mBEEF predicts that Cu3AsSeS3 [Amm2] (remark: doubtful: it includes the strain energy of another functional's geometry) has an E$_f$ of -0.20 eV/atom.
LAK gives higher manganese silicide Mn$_4$Si$_7$ ([001] axis strained uniaxially by +1.6%) (remark: doubtful) a harmonic mean of the directional hole effective masses of 2.557 m_0.
PBE0 predicts that CrNa$_3$Br$_6$ [P$\bar{3}$1c, #163] has a magnetic moment of 0.30 μ_B/atom.
DSH gives SeS [P1, #1] (+3% equibiaxial strain in (001)) a calculated bandgap energy of 3.37 eV.
DFT (PBEsol) predicts that Ga$_5$Sr$_5$Si [P$\bar{6}$m2, #187] has an E$_f$ of -0.43 eV/atom.
WC gives Sr3Sc2O7 [I4/mmm] (remark: doubtful: the average over energy may be far from the value at the Fermi level itself, and can even change the other way) a density of states N(E) averaged over approximately E$_F$ ± 0.4 eV of 0.913 states/eV per atom.
MACE-MPA-0 (machine-learned potential) predicts that Bi2Si2O7 [C2/m] (-0.5% biaxial strain in the (001) plane) has a volume per atom of 14.2 A^3/atom.
DFT (r2SCAN) gives Na5CuN2 [I4/mmm] (+1% uniaxial strain along [001]) a mean strain normal to the load axis of -0.135 %.
DFT (PBEsol) predicts that Cu$_3$Fe$_3$C$_2$ [R32, #155] has a density of states N(E) averaged over approximately E$_F$ ± 0.2 eV of 0.724 states/eV per atom, an electron spin polarization in an energy window around E$_F$ of -29.90 % and a highest spin moment of any atom of 1.296 Bohr magnetons.
PET-OMAD-S (machine-learned potential) predicts that ordered AlAs$_{0.4}$Sb$_{0.6}$ [R$\bar{3}$m, #166] has an arithmetic mean of the Voigt and Reuss shear moduli of 30.35 GPa, a Young's modulus E in the Hill approximation of 79.12 GPa, an elastic tensor component C$_{11}$ of 108.4 GPa, an elastic tensor component C$_{12}$ of 41.81 GPa, an elastic tensor component C$_{13}$ of 49.95 GPa and an elastic tensor component C$_{33}$ of 104.1 GPa.
SevenNet-l3i5 (machine-learned potential) gives Cu5AuAgIn5 [Cm] a volume per atom of 19.3 A^3/atom.
DFT (PBEsol) predicts that V$_2$NbTaO$_6$ [R3, #146] (FM state) has a density of states N(E) averaged over approximately E$_F$ ± 0.2 eV of 0.438 states/eV per atom, an electron spin polarization in an energy window around E$_F$ of -11.91 % and a highest spin moment of any atom of 1.692 Bohr magnetons.
PET-OMat-S (machine-learned potential) gives MnRb$_3$Cl$_5$ [I4/mcm, #140] an E$_f$ of -1.86 eV/atom.
r²SCAN+D3(BJ) gives C$_2$H$_2$N$_4$O$_{12}$ [P2$_1$/c, #14] (-2.4% equibiaxial strain in (010)) an average electron effective mass of 7.01 m_0.
BEEF-vdW gives PbSi$_6$CGe$_6$ [Cm, #8] (+0.5% equibiaxial strain in (001)) a calculated bandgap energy of 0.00 eV.
DFT (r2SCAN) predicts that alpha-WC ([11$\bar{2}$0] axis strained uniaxially by +1.5%) has a density of states N(E) averaged over approximately E$_F$ ± 0.2 eV of 0.133 states/eV per atom, a strain energy E$_s$ of 4.291 meV atom⁻¹ and a longitudinal stress in uniaxial tension (+) or compression (−) of 8.799 GPa.